LDA run on monoclinic Ag1 Br1 Cl1 (Cm), atomically thin sheet, 2 layers finished: computed energy gap = 0.00 eV
GGA-PBEsol run on trigonal P2 Pt2 Sr1 Y1 (P-3m1), neutral Y vacancy, 24-atom cell, from the pure elements finished: formation energy E_f = 5.29 eV
r2SCAN-L run on 4H-NbSe2 (P-6m2), N substituting for Se (site 3 of 4), 1 in 24 finished: density of states within about 0.4 eV of the Fermi energy = 0.719 states/eV per atom
r²SCAN run on trigonal Hf2 O9 Pb3 Ti1 (P3m1) finished: cell parameter a = 5.745 angstrom, c-axis length = 7.131 angstrom
r²SCAN run on Mg2Sn5 (P4/mbm), (101) surface, 7.7 Å film finished: density of states within about 0.2 eV of the Fermi energy = 0.411 states/eV per atom
SevenNet-l3i5 (machine-learned potential) run on rhombohedral Ni3 Sn2 (R-3m) finished: formation energy per atom = -0.26 eV per atom [experimental value: Ni3 Sn2 (phase not stated): formation enthalpy = -155 kJ/mol (293 K)]
r²SCAN run on Ca6Pd2Ge (P-62m), (10-10) surface, 13.4 Å film finished: computed energy gap = 0.00 eV
GGA-PBEsol run on monoclinic Ag2 Ga2 S1 Te3 (C2) finished: computed width of the largest electronic gap close to E_F = 0.387 eV, computed occupied-unoccupied gap = 0.387 eV
AM05 run on MoNi9Al2 (P4/mmm) (remark: doubtful: it includes the strain energy of another functional's geometry) finished: formation energy per atom = -0.36 eV per atom
r²SCAN run on Sr2NF, (001) film, about 13 Å thick finished: electron affinity = 1.32 eV
r²SCAN run on tetragonal Mo1 Rh6 Sn1 (P4/mmm) finished: cell parameter a = 3.875 angstrom, c-axis length = 7.789 angstrom, D_calc = 11.82 g/cm3, mean nearest-neighbor separation = 2.691 angstrom, average distance between Sn and its 12 nearest neighbours = 2.793 angstrom
LDA run on tetragonal Au1 Si2 Y2 (P4/mbm) finished: density of states within about 0.2 eV of the Fermi energy = 0.562 states/eV per atom
HSE06+SOC run on Cs2NaYCl6 (Fm-3m), Se substituting for Cl, 1 in 24 (remark: doubtful: a hybrid seldom loses a moment, so this one has probably kept a false state from its start) finished: computed width of the largest electronic gap close to E_F = 3.441 eV, computed occupied-unoccupied gap = 1.916 eV, total magnetization of the cell = 0.085 μB, maximum local spin moment = 0.045 μB
r²SCAN run on rhombohedral O1 Ti12 Zr6 (R-3m), (0001) slab, 9.6 Å film finished: vacuum work function = 4.39 eV
MS1 run on orthorhombic B2 Si1 Ta5 (Fmmm), Ge substitutional on Si, 1 in 4 (remark: doubtful: it includes the strain energy of another functional's geometry) finished: substitution energy = 0.23 eV
BEEF-vdW run on Ca2Rh3Ni (R-3m), Pt substituting for Ni, 1 in 4 (remark: doubtful: it includes the strain energy of another functional's geometry) finished: substitution energy = -1.04 eV